1. YSiO (space group R-3m): SevenNet-0 (machine-learned potential) lowest optical phonon frequency at Γ (imaginary shown as negative) 101.9 cm^-1
2. In7AlN4P4 (space group P3m1): PET-OMat-S (machine-learned potential) lowest optical phonon frequency at Γ (imaginary shown as negative) 23.37 cm^-1
3. Sn2InTe4 (space group P2/m): GGA-PBEsol lowest optical phonon frequency at Γ (imaginary shown as negative) 26.72 cm^-1
4. C20H20AsF6O4S12 (space group P-1), at 1 GPa: rVV10 lowest optical phonon frequency at Γ (imaginary shown as negative) 40.03 cm^-1
5. Ag2CdGeSe2Te2 (space group P1): PET-MAD-S 1.6 (machine-learned potential) lowest optical phonon frequency at Γ (imaginary shown as negative) 15.43 cm^-1
6. CdZn4SeTe4 (space group Imm2): GGA-PBEsol lowest optical phonon frequency at Γ (imaginary shown as negative) 40.11 cm^-1
7. Mo4Al (space group I4/m): EAM (force field) lowest optical phonon frequency at Γ (imaginary shown as negative) 146.6 cm^-1
8. BaCr2O5 (space group Pmmn): CHGNet 0.3.0 (machine-learned potential) lowest optical phonon frequency at Γ (imaginary shown as negative) 44.03 cm^-1
9. MgCd3Se3Te (space group P3m1): PET-OMAD-S+D3(BJ) (machine-learned potential) lowest optical phonon frequency at Γ (imaginary shown as negative) 22.24 cm^-1
10. V2CoGa (space group Immm): vdW-DF2 lowest optical phonon frequency at Γ (imaginary shown as negative) 144.6 cm^-1
11. LiGe2P3 (space group Imm2): HSE06 hybrid DFT lowest optical phonon frequency at Γ (imaginary shown as negative) 93.52 cm^-1
12. CdGa2SnAs4 (space group I-42m): PET-OMat-S+D3(BJ) (machine-learned potential) lowest optical phonon frequency at Γ (imaginary shown as negative) 38.33 cm^-1
13. MgZn7Se8 (space group I-42m): PET-OMat-S+D3(BJ) (machine-learned potential) lowest optical phonon frequency at Γ (imaginary shown as negative) 55.19 cm^-1
14. UPTe (space group P4/nmm): SevenNet-l3i5 (machine-learned potential) (remark: doubtful: it relaxed to a cell whose proportions differ from the given one's by over 8%) lowest optical phonon frequency at Γ (imaginary shown as negative) -57.56 cm^-1
15. Zn2InSn2 (space group I4/mmm): GGA-PBEsol lowest optical phonon frequency at Γ (imaginary shown as negative) 56.87 cm^-1
16. Ag2ClI (space group P3m1), +1.5% uniaxial strain along [11-20], other dimensions held: GGA-PBEsol lowest optical phonon frequency at Γ (imaginary shown as negative) 17.61 cm^-1